low-density a-InGaZnO4 model with ρ = 5.53 g·cm⁻³, O atom (bonded to 3 Ga; to 1 In and 3 Ga without the defect; 2.54 Å from the defect) at an O vacancy (charge +2; the missing O was bonded to 2 Ga and 1 Zn; nearest metals Ga at 1.8 Å, Zn at 2.0 Å, Ga at 2.1 Å, Ga at 3.3 Å and Ga at 3.7 Å) by r2SCAN (remark: not checked against measurements; a learned potential made the glass; without the cell's charged background, about 0.2 eV higher per unit of positive charge; with the core hole its sign may differ) → initial-state O 1s binding-energy shift (relative to its element's mean in the defect-free film) 0.24 eV, initial-state O 1s binding-energy shift (relative to the same atom without the defect) 0.10 eV